[RPBE//rev-vdW-DF2] splitting of chemisorbed SiH2F2 into adsorbed SiH2F and a fluorine adatom on Si-terminated TaSi2(10-12) (remark: not checked against measurements): reaction energy (each species adsorbed separately) = -0.01 eV
[r²SCAN+rVV10] one Pt atom on defect-free freestanding single-layer InSe, at the site with the largest binding energy: distance from the sheet's mid-plane = 0.01 Å, Bader charge of Pt = -1.16 e, Hirshfeld moment of Pt = 0.00 μB, net spin moment = 0 μB, shortest Pt-In distance = 2.65 Å
[ωB97M-V//ωB97X-D3(BJ)] gas-phase dissociation iPr-amd⁺ (rearranged) → (CH3)2CHNC(CH3)NC(CH3)2 + H⁺, parent molecule: the neutral radical of the N,N'-diisopropylacetamidinato ligand (remark: not checked against measurements): dissociation energy at 0 K = 9.26 eV
[LAK on r²SCAN geometries] amorphous InGaZnO4 of low density (5.53 g/cm³), O atom (bonded to 1 In, 1 Ga and 1 Zn; 3.60 Å from the defect) at interstitial H (charge -1; as a hydroxyl; nearest metals Zn at 2.5 Å, Zn at 2.5 Å, In at 2.6 Å, Ga at 2.7 Å and Ga at 2.9 Å) (remark: such values missed their lab check; a learned potential made the glass; metals trap two of the electrons, and in HSE06 such forms are almost never as stable as charge +1): quadrupole coupling C_Q of ¹⁷O = 5.35 MHz
[r²SCAN+rVV10] bare molybdenum(110), full inhibitor layer of methanesulfonic acid (bound by MeSO3H → CH3SO3* + ½ H2), inhibitor coverage 5.9 nm⁻² (molecules), 1.54 nm² cell: diameter of the widest opening once the most weakly held molecule is removed = 1.2 Å, fraction of the surface covered by the molecules' van der Waals spheres = 0.99, diameter of the widest opening = 0.4 Å, mean height of the molecules' top atoms above the surface = 5.0 Å
[CCSD(T)//ωB97X-D3(BJ)] dissociative electron capture by AlF to give Al + F⁻ in the gas phase (remark: not checked against measurements): thermochemical threshold energy at 0 K = 3.61 eV
[HSE06+rVV10 on r²SCAN+rVV10 geometries] lone vanadium atom on a free-standing one-layer 1H-MoS2 membrane with a small pore of two neighbouring missing S columns (remark: not checked against measurements; assumes that the spin changes freely; leaving the opening costs more): barrier to pass through the sheet from its deepest site = 1.34 eV
[rev-vdW-DF2] reaction Ru(OH)* + H* → Ru* + H2O* on Ru/Si-terminated CsCl-type RuSi(110) (remark: the saddle is only one stage's, and another may be higher; DFT didn't follow the whole path): Ru-O distance in the transition state (breaking bond) = 2.03 Å, O-H distance in the transition state (forming bond) = 1.46 Å, magnitude of the transition state's imaginary frequency (rigid slab) = 1011 cm-1, net Bader charge on the adsorbate in the transition state = -0.61 e, zero-point correction to the forward barrier = -0.05 eV
[DFT (r2SCAN)] ruthenium aluminide (space group #221), (100) face, relaxed 1×1 slab with Ru and Al terminations, thickness 17.9 Å, interlayer spacing at the cut 1.49 Å, Ru-terminated side, Al at a depth of 1.46 Å from the outermost atom (remark: r2SCAN probably overstates the clean faces' magnetism): outward displacement from the bulk site = -0.06 Å, lateral displacement from the bulk site = 0.00 Å, Bader charge = 2.03 e, shortest Al-Ru distance = 2.549 Å, atomic magnetic moment = 0.03 μB
[DFT (r2SCAN)] (30-35) twin boundary of WC-structured MoP: radius of the largest interstitial hole, to the nearest nucleus = 2.15 Å
[r²SCAN ΔSCF] amorphous In-Zn oxide (In:Zn = 2:1), In atom (neighbours O at 2.12, 2.18, 2.23, 2.28 and 2.30 Å; H at 1.91 Å; nearest metal In at 3.15 Å; 1.91 Å from the defect) at interstitial H (charge -1; as H on metal; nearest metals In at 1.9 Å, In at 1.9 Å, In at 3.0 Å, In at 3.1 Å and In at 3.4 Å) (remark: not checked against measurements; a learned potential made the glass; the structure isn't a minimum in HSE06; usually not the lowest form at this charge; without the cell's charged background, about 0.2 eV higher per unit of positive charge): core-level In 3d binding-energy shift (relative to its element's mean in the defect-free film) = -0.13 eV
[PBEsol on rescaled r²SCAN geometries] Cu (space group Fm-3m), cleavage through a sheet of Cr on Cu sites in the (111) plane, 4.52 Cr per nm² or 1 per 4 primitive cells of the plane, neutral cell, cut between atomic planes 2.06 Å apart (remark: not checked against measurements): change in the rigid work of separation per Cr atom (from the pure crystal's) = 0.11 eV, peak traction (in rigid separation, estimated at r2SCAN's peak opening) = 24.1 GPa, relative change in the peak traction (from the pure crystal's, estimated at r2SCAN's peak opening) = 1.7 %
[hybrid DFT (HSE06)] α-quartz SiO2 (space group P3221), P on Si's site next to P on Si's site, charge +1, spin 1/2, about C1 symmetry, nucleus: Si with 4 O at 1.60 to 1.64 Å, 3.01 Å from the atom with the most spin (remark: this charge is never the stable one; the isotropic part lacks core polarization): isotropic ²⁹Si hyperfine coupling a = 2.63 MHz, axial ²⁹Si hyperfine coupling b (A∥ = a + 2b) = -0.83 MHz
[RPBE ΔSCF on r²SCAN+rVV10 geometries] p(2×2)-O/Ir(111) (0.25 ML, fcc hollow), F atom (bonded to B, and to Ir of the surface) of intact adsorbed BF3, at a coverage of 0.98/nm² (remark: its lab check passed, but had no case like this; a bond of the surface opens): core-level F 1s binding energy (from the Fermi level, calibrated to one measured line) = 684.34 eV
[r²SCAN + a Boltzmann size-effect model] MgNi2Sn (space group Fm-3m), (110) top surface, current along [1-10], single crystal with fully diffuse surfaces (remark: not checked against measurements; its bulk resistivity comes from a calculation that missed its lab check): thin-film resistivity at 295 K (5 nm thick) = 15.5 μΩ cm, thin-film resistivity at 295 K (10 nm thick) = 12.0 μΩ cm, thin-film resistivity at 295 K (20 nm thick) = 10.2 μΩ cm
[hybrid DFT (HSE06)] interstitial H near the interface of amorphous Al2O3 on amorphous InGaZnO4, 1.7 Å into the amorphous InGaZnO4 from interface 1, bonded to 1 O at charge +1, bonded to 1 Ga + 1 In at charge -1 (remark: one site in one model): net spin moment (charge state +1) = 0.00 μB, length of the H atom's shortest bond, to O (charge state +1) = 0.963 Å, intrinsic atomic orbital (IAO) charge of the H atom (charge state +1) = 0.37 e
[DFT (PBEsol)] antipolar orthorhombic Pbca Hf0.5Zr0.5O2 with a magnesium cation fraction of 3.12% and a compensating oxygen-vacancy concentration of 1.56% of O sites, coherent with the (001) plane of the polar phase at +2% biaxial strain, in its own most stable orientation, one SQS supercell (Zr16Hf15MgO63) (remark: not checked against measurements): energy relative to the polar Pca21 film = -20.8 meV per formula unit
[B2GP-PLYP-D3(BJ)//ωB97X-D3(BJ)] electron ionization of gaseous Ru(C4H6)(CO) with neutral loss of Ru(C4H6) to leave CO⁺ and 2 free electrons, ligand: butadiene (remark: not checked against measurements): thermochemical threshold energy at 0 K = 16.48 eV
[B2GP-PLYP-D3(BJ)//ωB97X-D3(BJ)] B(OH) + F channel of gas-phase BF(OH) dissociation (remark: not checked against measurements): bond dissociation energy at 0 K = 5.14 eV
[HISS] an N vacancy near the interface of SiO2 on Si3N4, 3.6 Å into the amorphous Si3N4 from interface 2, at a site bonded to 3 Si (remark: one site in one model; the glass itself may hold the carrier; the same calculation in HSE06 missed its lab check): transition level above valence band of amorphous Si3N4 (-1/-2) = 4.40 eV
[DFT (r2SCAN)] a-In–Ga–Zn–O with cation ratio In:Ga:Zn = 2:1:1, O atom (bonded to 1 In and 2 Ga; 3.49 Å from the defect) at an O vacancy (charge 0; the missing O was bonded to 1 In, 1 Ga and 1 Zn; nearest metals Ga at 1.5 Å, In at 1.9 Å, Zn at 2.5 Å, Ga at 3.4 Å and Zn at 3.5 Å) (remark: such values missed their lab check; a learned potential made the glass): quadrupole coupling C_Q of ¹⁷O = 5.07 MHz, field-gradient asymmetry η = 0.61
[harmonic transition-state theory on r²SCAN+rVV10//rev-vdW-DF2] splitting of chemisorbed COOH into adsorbed CO2 and a hydrogen adatom on Si-terminated NiSi2(111) (remark: the same calculation in rev-vdW-DF2 missed its lab check on barriers): log10 of the forward rate constant in s⁻¹ (200 °C) = 4.4, log10 of the forward rate constant in s⁻¹ (300 °C) = 5.7, log10 of the forward rate constant in s⁻¹ (400 °C) = 6.5, log10 of the backward rate constant in s⁻¹ (300 °C, per site at unit coverages) = 3.3
[r²SCAN + SOC] yttrium palladium sulfide (YPd3S4) (space group #223), crystal structure from r2SCAN: product ρλ of resistivity and mean free path (constant mean free path) = 29.2 ×10⁻¹⁶ Ω m²
[DFT (r2SCAN)] polar orthorhombic (Pca21) HfO2 with La on 6.25% of the cation sites and compensating vacancies on 1.56% of the O sites, (111) film at -2% biaxial strain, one quasi-random Hf30La2O63 cell, single domain, axis 1 the long one and 3 along the polarization as counted from fluorite (remark: not checked against measurements): elastic constant C11 = 388 GPa, elastic constant C22 = 386 GPa, elastic constant C33 = 396 GPa, elastic constant C23 = 134 GPa, elastic constant C13 = 126 GPa, elastic constant C12 = 155 GPa